Simulation summary

At the rev-vdW-DF2 level, CoH(PF3)4* on Co/Si-terminated CoSi(100) shows a longest Co-P bond length in the adsorbate of 2.10 Å, a longest F-P bond length in the adsorbate of 1.59 Å and an internal Co-H bond length of the adsorbate of 1.65 Å.